1. YPdAgSi₂ in I4̄m2: r²SCAN unscreened Drude plasma frequency ħω_p 5.36 eV, minimum principal-axis bare plasma energy ħω_p,min 4.84 eV, lowest plasmon energy ħω_pl 15.24 eV, −ε_1/ε_2 at 633 nm 0.13, solar-weighted absorptance of an optically thick sample 45 %, T_lum (film thickness 10 nm) 37 %
2. Pt₂InBi in P6̄m2: HSE calculated electronic band gap E_g with SOC included 0.00 eV
3. RhIrPd₂ in R3m: r²SCAN optical dielectric constant (real part, 633 nm) -21, imaginary relative permittivity (2nk) at 633 nm 30
4. Cs₂LiIr(CN)₆ in Fm3̄m: HSE calculated electronic band gap 6.68 eV
5. YZnGa in Immm: r²SCAN bare plasma frequency ω_pl 4.42 eV, RMS Fermi velocity 5.13 ×10⁵ m/s, figure of merit ρ_0λ 14.1 ×10⁻¹⁶ Ω m², smallest intraband plasma frequency 3.94 eV, largest principal value of ω_p 4.72 eV, product of resistivity and electron mean free path along the most favourable axis 12.1 ×10⁻¹⁶ Ω m²
6. Sc2GeAs in R-3m: r²SCAN nearest-neighbour Sc–As distance 2.70 Å, nearest-neighbour Sc–Ge distance 2.80 Å
7. Tl₁₀Hg₃Cl₁₆ in I4/m: r²SCAN+rVV10 dE_g/dP -167 meV/GPa, calculated band-gap deformation potential dE_g/d ln V 3.76 eV, calculated direct band gap deformation potential ∂E_g,dir/∂ln V 3.76 eV, hydrostatic bulk modulus 22.6 GPa
8. BaSr₄Fe₅O₁₅ in Cmmm: r²SCAN+U calculated electronic band gap 0.00 eV